Calculated properties

TiWO$_{5}$(100) surface in Pmn2$_{1}$, 3.8 Å thick layer | r2SCAN meta-GGA | E$_{vac}$ − E$_{VBM}$ 7.2 eV
MgZnF$_{4}$ in P$\bar{4}$2$_{1}$m, Li dopant on a Zn site, 1-in-4 replacement | GGA-PBE | a 4.714 Å | c 6.228 Å | ⟨d$_{NN}$⟩ (dopant site, 6-fold coordination) 2.076 Å | atomic volume change ΔΩ/Ω$_{0}$ -1.934 %
TiSnSe in P3m1, (11-20) surface, 5.0 Å film | GGA-PBEsol | electron work function 4.2 eV
Co$_{2}$SiGe in P4/mmm | PET-OMat-S (machine-learned potential) | mixing enthalpy with respect to Pm$\bar{3}$m CoSi and Pm$\bar{3}$m CoGe 36.87 meV atom⁻¹
beta-hafnium nitride bromide | HSEsol | computed electronic band gap 2.7 eV
Ba$_{4}$SeS$_{7}$ in P1 | DFT-LDA (remark: doubtful) | average high-frequency dielectric constant 6.258 | n$_{avg}$ (long-wavelength limit, mean over directions) 2.502
CsCl-type CoFe(110) surface, 5.9 Å thick layer | GGA-PBEsol | mean nearest-neighbour distance 2.389 Å | film thickness (nucleus to nucleus) 3.988 Å | minimum atomic pair distance r$_{min}$ 2.349 Å
Y$_{2}$Ru$_{3}$Co in R$\bar{3}$m | GGA-PBEsol | a 5.198 Å | c 12.72 Å